{"compound": "trigonal In₂GaAsSb₂", "space_group": "P3m1", "system": "ε_biax = +1.5% in the (0001) plane, all other strains zero", "method": "SG4", "lowest optical phonon frequency at Γ (imaginary shown as negative) [cm-1]": 25.27}
{"compound": "tetragonal SrMgAg₅", "space_group": "I4̄m2", "system": "+1.5% [001] uniaxial strain, lateral dimensions fixed", "method": "GGA-PBEsol", "DOS within ~0.2 eV of EF [states/eV per atom]": 0.398, "strain energy [meV per atom]": 1.642, "applied uniaxial stress (σ > 0 for tension) [GPa]": 1.744}